rhombohedral Na₃YbCl₆ (R3) / r²SCAN+rVV10 / occupation n_5d per Yb atom 1.9 / occupation n_4f per Yb atom 13.1 / normalized first moment of the occupied Yb 4f projected density of states about the VBM -1.39 eV / occupation n_3p per Cl atom 5.6 / normalized first moment of the occupied Cl 3p projected density of states about the VBM -1.07 eV
tetragonal YAuSb₂ (P4/nmm) / r2SCAN meta-GGA / occupation n_5p per Sb atom 3.5 / normalized first moment of the occupied Sb 5p projected density of states about E_F -3.16 eV
orthorhombic Nb₁₂VAl₃ (Pmmm) / r2SCAN meta-GGA / occupation n_4d per Nb atom 4.3 / normalized first moment of the occupied Nb 4d projected density of states about E_F -1.82 eV / occupation n_3d per V atom 3.8 / normalized first moment of the occupied V 3d projected density of states about E_F -1.26 eV / occupation n_3p per Al atom 2.2 / normalized first moment of the occupied Al 3p projected density of states about E_F -2.43 eV
monoclinic C₉H₁₈S₂Te (P2₁) / r²SCAN+rVV10 / occupation n_2p per C atom 3.3 / normalized first moment of the occupied C 2p projected density of states about the VBM -5.98 eV / occupation n_1s per H atom 0.7 / normalized first moment of the occupied H 1s projected density of states about the VBM -6.01 eV / occupation n_5s per Te atom 1.8 / normalized first moment of the occupied Te 5s projected density of states about the VBM -9.91 eV
rhombohedral Cu₂Au₄GaSb (R3̄m) / r2SCAN meta-GGA / occupation n_4p per Ga atom 2.6 / normalized first moment of the occupied Ga 4p projected density of states about E_F -4.62 eV / occupation n_5s per Sb atom 1.9 / normalized first moment of the occupied Sb 5s projected density of states about E_F -9.40 eV / occupation n_5p per Sb atom 3.6 / normalized first moment of the occupied Sb 5p projected density of states about E_F -3.92 eV
La2Pd3PtAl2 (P3m1) / r2SCAN meta-GGA / occupation n_5d per La atom 2.0 / normalized first moment of the occupied La 5d projected density of states about E_F -2.63 eV / occupation n_4f per La atom 0.2 / normalized first moment of the occupied La 4f projected density of states about E_F -2.38 eV / occupation n_4d per Pd atom 9.3 / normalized first moment of the occupied Pd 4d projected density of states about E_F -3.48 eV
tetragonal Sr₄CuRu₃O₁₂ (I4/mmm) / r²SCAN+U / occupation n_3d per Cu atom 9.1 / normalized first moment of the occupied Cu 3d projected density of states about E_F -4.61 eV / occupation n_4d per Ru atom 5.7 / normalized first moment of the occupied Ru 4d projected density of states about E_F -4.78 eV / occupation n_2p per O atom 5.1 / normalized first moment of the occupied O 2p projected density of states about E_F -3.84 eV
monoclinic Au₃InGe (P2₁/m) / r2SCAN meta-GGA / occupation n_5d per Au atom 9.6 / normalized first moment of the occupied Au 5d projected density of states about E_F -4.84 eV / occupation n_5s per In atom 1.5 / normalized first moment of the occupied In 5s projected density of states about E_F -5.25 eV / occupation n_5p per In atom 2.0 / normalized first moment of the occupied In 5p projected density of states about E_F -3.80 eV